Computed values

## intermetallic PtNi$_4$ in Immm
PBEsol+DMFT results
calculated band gap: 0.00 eV

## Sn$_5$C$_4$O in Immm, (001) in-plane biaxial strain of -3%
hybrid DFT (HSE06) results
calculated band gap: 0.00 eV

## Y$_2$NiAl$_4$Si$_2$ (yttrium nickel aluminum silicide) in I4/mmm
WC results
calculated band gap: 0.00 eV

## PbSi3 in Pmmn
SCAN+rVV10 results
calculated band gap: 0.00 eV

## C4H10N2S4 in P21/c
DFT (r2SCAN) results
calculated band gap: 0.59 eV

## LiNbO3-type zinc tin trioxide in R3c
hybrid DFT (HSE06) results
calculated band gap: 3.15 eV
measured: band gap 3.4 eV

## intermetallic CuIn$_4$ in I4$_1$/a
DFT (PBEsol) results
calculated band gap: 0.00 eV

## Ga2SSe2 in P-3m1
HSE06+D3(BJ) results
calculated band gap: 0.47 eV

## intermetallic Co$_7$Au$_2$ in P-31m
DFT (r2SCAN) results
calculated band gap: 0.00 eV

## cubic BaTiO3 in Pm-3m, -2.4% biaxial strain in the (001) plane
GW (G0W0 from PBE) results
calculated band gap: 3.09 eV
measured: unstrained BaTiO3 (Pm-3m): band gap 3.41 eV (thermal gap from high-temperature equilibrium conductivity (above 600 C), conductivity minimum vs PO2)

## Sc3CoRh2Pt6 in C2/m, -2.4% biaxial strain in the (001) plane
hybrid DFT (HSE06) results
calculated band gap: 0.00 eV

## intermetallic Y$_3$PdIn$_5$ in P-62m
HISS results
calculated band gap: 0.00 eV